zirconium tantalum niobium nitride ZrTaNb₂N₄ (P3m1, no. 156), vanadium substitutional on tantalum, 1 out of 4 by PBEsol => electronic density of states near the Fermi level (within about 0.4 eV) 0.274 states/eV per atom
brucite H₂MgO₂ (P3̄m1, no. 164) by r²SCAN+D3(BJ) => hole effective mass (harmonic mean over directions) 1.327 m_0